Relaxed structures from a DFT study of O on As's site at the As core of the 90° Shockley partial in AlAs (F-43m)

They can include metastable forms and reference structures, such as a clean host or a free molecule. Learned potentials proposed many of the starting structures, and made any amorphous part.

The defect in the dipole's cell (Al288As287O, charge +1), relaxed in r2SCAN:
576
Lattice="19.6482 -19.728 0.0167 22.0094 19.728 -0.0284 0 0 16.0645" pbc="T T T"
As 20.442 -16.855 0.036
Al 22.734 -16.022 0.033
As 15.683 -13.565 0.029
As 22.635 -13.561 0.016
Al 18.005 -12.739 0.024
As 10.989 -10.291 0.03
As 17.977 -10.273 0.012
Al 13.322 -9.453 0.009
Al 20.299 -9.453 0.005
Al 8.617 -6.142 0.025
As 8.534 -3.671 0.029
Al 3.813 -2.873 0.03
As 38.149 -0.419 0.047
Al 1.102 0.415 0.045
As 35.497 2.839 0.043
As 7.638 2.889 -0.003
Al 37.81 3.699 0.019
As 30.664 6.07 0.032
As 16.738 6.209 -0.006
As 23.638 6.17 -0.012
Al 32.993 6.941 0.017
Al 19.046 7.014 -0.011
Al 25.976 6.975 -0.002
As 26.004 9.442 0.001
As 19.058 9.465 0.002
Al 14.445 10.275 0.017
Al 21.365 10.288 -0.004
Al 28.336 10.254 0.017
As 21.318 12.747 0.002
As 28.308 12.729 0.005
Al 16.689 13.557 0.025
Al 23.628 13.564 0
As 23.512 16.023 -0.001
Al 18.843 16.857 0.024
As 36.218 -3.719 0.072
Al 31.788 -2.642 0.078
O 31.902 -0.769 0.091
As 3.45 -0.423 0.097
Al 7.989 0.43 0.073
Al 35.778 0.378 0.111
Al 30.663 3.578 0.075
As 14.403 12.725 0.061
Al 14.079 0.643 0.155
Al 11.523 0.65 1.531
Al 31.756 0.05 1.817
As 12.253 -3.609 1.873
As 29.163 -0.509 1.869
Al 24.417 0.418 1.912
As 10.966 2.988 1.936
Al 19.296 -16.016 2.046
As 19.179 -13.557 2.03
As 26.068 -13.516 1.995
Al 14.484 -12.773 2.038
Al 21.486 -12.735 2.023
As 14.479 -10.287 2.023
As 21.454 -10.274 2.01
As 28.338 -10.252 1.985
Al 16.813 -9.456 2.022
Al 30.649 -9.48 1.991
Al 9.828 -9.434 2.042
Al 23.758 -9.441 2.005
As 16.859 -6.982 2.017
As 23.794 -6.984 1.994
As 30.628 -7.048 1.985
As 9.838 -6.933 2.031
Al 19.198 -6.164 2.006
Al 26.105 -6.171 1.986
Al 12.186 -6.103 1.962
Al 32.871 -6.132 2.046
As 5.038 -3.68 2.043
As 19.337 -3.697 2.003
As 26.22 -3.715 1.97
Al 14.681 -2.854 1.974
Al 21.683 -2.858 1.986
Al 28.534 -2.905 1.96
As 15.195 -0.424 2.038
As 22.045 -0.409 1.965
Al 17.515 0.431 1.99
Al 39.319 0.43 2.021
As 31.87 2.593 2.016
As 4.235 2.868 2.019
As 17.755 2.884 1.991
As 24.703 2.871 1.97
Al 34.222 3.575 2.029
Al 20.073 3.717 1.988
Al 27.085 3.653 1.975
Al 6.486 3.767 1.98
Al 13.239 3.838 1.993
As 27.15 6.127 1.996
As 34.162 6.074 2.018
As 20.173 6.174 1.996
As 13.294 6.261 1.996
Al 29.507 6.908 2.048
Al 8.707 7.04 1.954
Al 15.603 7.027 2.002
Al 22.491 7.003 1.996
As 29.52 9.407 2.024
As 15.603 9.469 2.013
As 22.52 9.464 2.004
Al 17.903 10.284 2.007
Al 24.843 10.283 2.007
As 17.855 12.734 2.017
As 24.811 12.749 2.01
Al 20.15 13.563 2.011
Al 27.135 13.578 2.014
As 20.03 16.019 2.012
Al 22.32 16.851 2.006
As 22.001 19.306 2.018
As 16.989 -16.842 2.051
As 32.772 -3.648 2.111
Al 7.36 -2.804 2.069
Al 35.051 -2.838 2.067
As 34.475 -0.436 2.067
Al 4.657 0.424 2.075
As 7.057 -0.347 2.192
As 11.818 -0.42 3.738
Al 27.891 0.361 3.798
Al 11.178 -2.812 3.937
As 25.522 -0.424 3.914
Al 22.748 -16.025 4.049
As 15.691 -13.56 4.042
As 22.634 -13.569 4.031
Al 18.012 -12.738 4.036
Al 24.925 -12.734 4.019
As 10.991 -10.303 4.043
As 17.986 -10.274 4.025
As 24.885 -10.285 4.011
Al 20.306 -9.452 4.018
Al 27.185 -9.479 3.998
Al 13.315 -9.429 4.024
As 20.35 -6.988 4.008
As 27.185 -7.044 3.997
As 13.339 -6.932 4
Al 29.496 -6.312 4.003
Al 22.668 -6.154 4
Al 15.696 -6.138 4.02
Al 8.681 -6.041 4.043
As 29.501 -3.904 3.969
As 15.802 -3.659 4.02
As 22.807 -3.694 3.987
As 36.246 -3.722 4.027
As 8.708 -3.515 4.049
Al 3.797 -2.88 4.044
Al 18.19 -2.86 4.005
Al 25.135 -2.867 3.969
As 18.554 -0.409 4.033
As 38.171 -0.407 4.002
Al 1.139 0.42 4.035
Al 14.09 0.435 4.036
Al 20.921 0.428 3.988
Al 35.801 0.419 3.952
As 28.255 2.799 3.983
As 14.331 2.891 3.968
As 21.203 2.881 3.991
As 35.478 2.87 4.042
As 7.562 3.012 4.014
Al 16.633 3.722 3.995
Al 23.547 3.708 3.978
Al 37.804 3.706 4.024
Al 9.841 3.826 3.977
As 30.686 5.983 4.04
As 16.72 6.175 4.004
As 23.649 6.172 3.997
As 9.856 6.26 3.956
Al 32.994 6.925 4.026
Al 19.029 6.996 4.002
Al 25.988 6.983 3.998
Al 12.151 7.056 3.996
As 19.049 9.45 4.009
As 12.145 9.487 3.997
As 26.024 9.459 4.01
Al 14.444 10.293 4.005
Al 21.356 10.279 4.012
Al 28.36 10.288 4.021
As 14.402 12.742 4.011
As 21.312 12.738 4.016
As 28.36 12.783 4.016
Al 16.696 13.555 4.016
Al 23.621 13.558 4.016
As 23.501 16.017 4.015
Al 18.862 16.868 4.009
As 20.452 -16.854 4.053
As 3.478 -0.422 4.051
Al 30.699 3.443 4.058
Al 31.704 -2.984 4.248
Al 8.039 0.615 4.294
As 31.286 -0.585 4.687
Al 10.366 0.642 5.387
As 28.987 -0.613 5.741
Al 24.41 0.429 5.931
As 10.978 2.962 5.94
As 19.172 -13.565 6.048
As 26.063 -13.52 6.043
Al 14.516 -12.736 6.048
Al 21.481 -12.743 6.04
As 14.494 -10.262 6.03
As 21.447 -10.282 6.029
As 28.336 -10.263 6.008
Al 23.751 -9.451 6.016
Al 30.643 -9.48 6.029
Al 9.829 -9.436 6.047
Al 16.826 -9.446 6.03
As 16.869 -6.978 6.016
As 23.778 -6.997 6.011
As 30.641 -7.05 6.029
As 9.839 -6.934 6.046
Al 19.206 -6.161 6.013
Al 26.089 -6.197 6.005
Al 12.185 -6.097 6.026
As 5.011 -3.714 6.044
As 19.345 -3.698 6
As 26.178 -3.747 5.992
As 12.247 -3.597 6.025
Al 28.495 -3.014 5.964
Al 21.69 -2.859 5.991
Al 7.322 -2.831 6.046
As 34.88 -0.466 6.007
As 22.058 -0.411 5.979
Al 17.409 0.434 6.043
Al 39.331 0.426 6.005
As 17.739 2.881 6.006
As 24.697 2.88 5.984
Al 20.067 3.71 5.998
Al 27.067 3.674 5.969
Al 6.484 3.763 6.046
Al 13.25 3.777 5.959
As 27.146 6.141 6.004
As 34.202 6.147 6.042
As 13.289 6.215 5.988
As 20.169 6.169 6.009
Al 29.506 6.911 6.022
Al 8.708 7.027 5.98
Al 15.59 7.022 6.003
Al 22.49 6.993 6.006
As 29.521 9.409 6.023
As 15.592 9.469 6.012
As 22.515 9.455 6.018
Al 17.899 10.271 6.014
Al 24.839 10.269 6.018
As 17.855 12.72 6.013
As 24.8 12.733 6.022
Al 20.148 13.563 6.021
Al 27.123 13.553 6.021
As 20.029 16.022 6.018
Al 22.322 16.854 6.023
As 22.033 19.315 6.021
As 16.97 -16.849 6.066
Al 19.285 -16.026 6.061
Al 32.943 -6.274 6.084
Al 35.139 -2.924 6.054
Al 14.658 -2.833 6.051
As 15.013 -0.374 6.14
Al 4.502 0.412 6.106
As 4.224 2.871 6.051
Al 34.292 3.678 6.07
As 32.92 -3.85 6.156
As 6.797 -0.419 6.151
As 31.97 2.785 6.155
Al 32.625 0.396 6.457
As 10.348 -0.396 7.708
Al 27.964 0.406 7.842
As 25.566 -0.416 7.912
Al 9.872 3.797 7.947
Al 24.916 -12.696 8.037
As 17.978 -10.273 8.044
As 24.894 -10.249 8.028
Al 20.3 -9.452 8.036
Al 13.324 -9.449 8.041
Al 27.201 -9.445 8.015
As 13.367 -6.969 8.014
As 20.339 -6.987 8.027
As 27.225 -6.995 8.015
Al 15.716 -6.164 8.029
Al 22.659 -6.157 8.017
Al 29.536 -6.208 8.03
As 36.277 -3.787 8.048
As 15.851 -3.697 8.018
As 22.794 -3.692 8.005
As 29.606 -3.748 8.016
Al 18.216 -2.873 8.012
Al 25.121 -2.859 7.986
Al 10.858 -2.823 7.953
As 18.585 -0.424 8
As 38.284 -0.431 8.043
Al 20.921 0.429 7.977
Al 35.974 0.395 7.984
As 28.254 2.847 7.974
As 7.636 2.885 8.029
As 21.201 2.881 8.004
As 14.357 3.041 8.009
Al 23.543 3.71 7.993
Al 16.679 3.775 8.013
As 9.854 6.229 7.982
As 16.732 6.219 8.018
As 23.642 6.169 8.014
Al 32.995 6.95 8.047
Al 12.156 7.008 8
Al 19.043 7.016 8.018
Al 25.982 6.972 8.017
As 12.153 9.438 8.005
As 26.005 9.439 8.028
As 19.051 9.468 8.028
Al 14.456 10.237 8.043
Al 28.341 10.241 8.037
Al 21.36 10.287 8.026
As 21.311 12.746 8.033
As 28.308 12.72 8.033
Al 16.716 13.499 8.034
Al 23.624 13.561 8.033
As 23.508 16.021 8.035
Al 18.884 16.834 8.042
As 20.438 -16.858 8.074
Al 22.732 -16.024 8.068
As 15.684 -13.563 8.063
As 22.633 -13.563 8.05
Al 18.008 -12.739 8.057
As 10.99 -10.284 8.064
Al 8.616 -6.144 8.057
As 8.531 -3.673 8.061
Al 3.811 -2.876 8.065
As 3.453 -0.426 8.139
Al 1.108 0.414 8.095
Al 7.984 0.426 8.107
As 35.484 2.83 8.079
Al 30.653 3.609 8.096
Al 37.805 3.702 8.056
As 30.661 6.092 8.059
As 14.427 12.672 8.082
Al 31.925 -3.019 8.218
Al 14.08 0.644 8.187
As 32.488 -0.626 8.761
Al 11.524 0.646 9.563
As 12.254 -3.608 9.905
As 34.753 -0.615 9.867
As 28.83 -0.477 9.922
Al 24.377 0.428 9.925
As 26.063 -13.525 10.028
As 21.447 -10.28 10.044
As 28.331 -10.27 10.018
Al 30.645 -9.515 10.025
Al 23.751 -9.448 10.037
As 30.636 -7.09 10.022
As 16.854 -6.986 10.049
As 23.781 -6.991 10.026
Al 19.192 -6.167 10.036
Al 26.09 -6.181 10.016
Al 12.187 -6.102 9.995
As 19.327 -3.7 10.031
As 26.186 -3.721 9.999
Al 14.683 -2.853 10.005
Al 21.67 -2.861 10.008
Al 28.497 -2.936 10.007
As 22.02 -0.409 9.988
Al 17.523 0.433 10.017
As 17.756 2.888 10.019
As 24.696 2.875 9.999
As 10.966 2.984 9.969
Al 20.077 3.717 10.016
Al 27.072 3.667 10.005
Al 6.484 3.76 10.013
Al 13.239 3.833 10.026
As 27.144 6.136 10.028
As 20.172 6.176 10.027
As 13.294 6.256 10.029
Al 8.702 7.025 9.986
Al 15.604 7.019 10.038
Al 22.493 7 10.025
As 22.517 9.463 10.036
Al 17.904 10.272 10.045
Al 24.842 10.279 10.038
As 24.808 12.746 10.043
Al 20.15 13.555 10.05
Al 27.133 13.572 10.044
Al 22.32 16.847 10.048
As 16.978 -16.849 10.09
Al 19.29 -16.023 10.083
As 19.172 -13.564 10.065
Al 14.476 -12.779 10.07
Al 21.481 -12.74 10.057
As 14.475 -10.293 10.056
Al 16.809 -9.461 10.053
Al 9.828 -9.432 10.076
As 9.838 -6.931 10.064
Al 32.928 -6.311 10.133
As 5.035 -3.685 10.078
Al 35.142 -3.044 10.072
Al 7.357 -2.807 10.103
As 15.201 -0.422 10.069
Al 4.651 0.419 10.118
Al 39.305 0.425 10.082
As 4.232 2.864 10.053
Al 34.198 3.566 10.078
As 34.149 6.066 10.053
Al 29.499 6.919 10.081
As 29.518 9.414 10.057
As 15.603 9.458 10.058
As 17.857 12.722 10.059
As 20.031 16.013 10.057
As 21.99 19.303 10.072
As 7.052 -0.351 10.228
As 31.764 2.772 10.171
As 32.886 -3.887 10.252
Al 31.064 0.405 10.445
As 11.824 -0.421 11.77
Al 27.685 0.41 11.879
As 24.877 -10.293 12.043
Al 27.177 -9.492 12.029
As 27.169 -7.059 12.025
As 20.335 -6.999 12.04
As 13.338 -6.935 12.033
Al 29.484 -6.346 12.025
Al 22.651 -6.165 12.031
As 29.467 -3.937 11.996
As 22.771 -3.705 12.016
Al 18.189 -2.861 12.037
Al 25.089 -2.88 11.999
Al 11.181 -2.812 11.969
As 25.383 -0.426 11.974
As 38.064 -0.424 12.03
Al 20.92 0.426 12.026
Al 35.659 0.395 12.049
As 28.206 2.824 12.041
As 14.334 2.89 12.001
As 21.201 2.879 12.024
As 7.563 3.009 12.046
Al 16.636 3.719 12.028
Al 23.544 3.706 12.015
Al 9.841 3.821 12.01
As 16.722 6.172 12.042
As 23.647 6.17 12.03
As 9.854 6.253 11.99
Al 12.15 7.043 12.032
Al 19.031 6.996 12.039
Al 25.985 6.983 12.038
As 12.146 9.471 12.035
As 26.022 9.458 12.044
Al 21.355 10.278 12.048
As 28.359 12.785 12.048
As 20.451 -16.859 12.088
Al 22.746 -16.029 12.082
As 15.671 -13.583 12.076
As 22.629 -13.574 12.064
Al 17.997 -12.753 12.07
Al 24.921 -12.741 12.052
As 10.989 -10.304 12.079
As 17.974 -10.288 12.058
Al 20.295 -9.463 12.051
Al 13.312 -9.432 12.058
Al 15.694 -6.141 12.052
Al 8.681 -6.041 12.075
As 36.26 -3.758 12.115
As 15.801 -3.661 12.052
As 8.709 -3.515 12.081
Al 3.793 -2.882 12.08
As 3.463 -0.425 12.094
As 18.553 -0.41 12.066
Al 1.118 0.413 12.089
Al 14.096 0.434 12.068
As 35.437 2.841 12.081
Al 37.783 3.681 12.06
As 30.653 6.051 12.121
Al 32.987 6.923 12.07
As 19.047 9.452 12.053
Al 14.455 10.247 12.076
Al 28.357 10.292 12.056
As 14.424 12.682 12.128
As 21.308 12.738 12.058
Al 16.706 13.519 12.077
Al 23.619 13.556 12.052
As 23.495 16.017 12.058
Al 18.86 16.856 12.058
Al 31.681 -3.063 12.23
Al 30.631 3.55 12.202
Al 8.043 0.612 12.325
As 31.137 -0.661 12.727
Al 10.372 0.642 13.419
As 28.849 -0.64 13.746
As 28.336 -10.261 14.04
Al 23.742 -9.46 14.049
As 16.862 -6.988 14.049
As 23.761 -7.008 14.042
Al 19.199 -6.168 14.048
Al 26.069 -6.215 14.033
As 26.122 -3.769 14.015
As 19.336 -3.703 14.037
Al 28.428 -3.053 13.984
Al 21.68 -2.865 14.034
As 22.034 -0.416 14.035
Al 24.375 0.432 14.022
As 17.74 2.877 14.04
As 24.678 2.881 14.033
As 10.979 2.963 13.974
Al 20.068 3.707 14.034
Al 27.043 3.676 14.043
Al 13.252 3.775 13.993
As 13.291 6.213 14.026
As 20.17 6.166 14.044
Al 8.708 7.028 14.012
Al 22.49 6.992 14.041
As 16.963 -16.858 14.094
Al 19.28 -16.034 14.09
As 19.164 -13.573 14.08
As 26.064 -13.519 14.075
Al 14.494 -12.763 14.084
Al 21.474 -12.75 14.072
As 14.483 -10.283 14.062
As 21.438 -10.29 14.061
Al 16.816 -9.459 14.064
Al 30.644 -9.481 14.06
Al 9.828 -9.433 14.084
As 30.632 -7.05 14.057
As 9.84 -6.933 14.079
Al 32.909 -6.22 14.142
Al 12.186 -6.097 14.059
As 5.014 -3.713 14.076
As 12.249 -3.598 14.057
Al 35.103 -2.918 14.111
Al 7.324 -2.83 14.078
Al 14.66 -2.834 14.085
As 34.72 -0.476 14.132
Al 4.507 0.413 14.136
Al 17.412 0.431 14.08
Al 39.229 0.41 14.064
As 4.227 2.871 14.081
Al 34.236 3.614 14.127
Al 6.487 3.764 14.078
As 27.136 6.145 14.053
As 34.177 6.098 14.076
Al 29.484 6.947 14.096
Al 15.595 7.01 14.051
As 29.512 9.434 14.071
As 15.601 9.454 14.079
As 22.517 9.453 14.051
Al 17.901 10.276 14.064
Al 24.84 10.269 14.053
As 17.853 12.729 14.087
As 24.802 12.733 14.055
Al 20.144 13.57 14.066
Al 27.124 13.554 14.054
As 20.015 16.032 14.075
Al 22.31 16.859 14.065
As 21.965 19.315 14.061
As 32.855 -3.765 14.223
As 6.802 -0.418 14.183
As 15.016 -0.375 14.174
As 31.925 2.65 14.232
Al 32.387 0.157 14.632
As 10.352 -0.395 15.739
Al 27.204 -9.435 16.045
As 13.366 -6.972 16.046
As 27.226 -6.984 16.041
Al 29.534 -6.183 16.048
As 22.794 -3.694 16.044
As 29.592 -3.723 16.009
Al 25.124 -2.863 16.035
Al 10.86 -2.823 15.985
As 18.58 -0.427 16.043
As 25.604 -0.425 15.966
Al 20.914 0.427 16.033
Al 28.034 0.356 15.953
As 28.259 2.817 16.018
As 21.195 2.879 16.043
As 14.358 3.04 16.044
Al 23.535 3.712 16.042
Al 9.873 3.803 15.979
Al 16.681 3.768 16.05
As 9.856 6.236 16.015
Al 12.158 7.019 16.034
As 12.152 9.452 16.041
Al 24.918 -12.692 16.068
As 24.898 -10.245 16.059
As 20.339 -6.987 16.061
Al 15.715 -6.166 16.062
Al 22.659 -6.158 16.054
As 15.851 -3.7 16.053
Al 18.216 -2.876 16.052
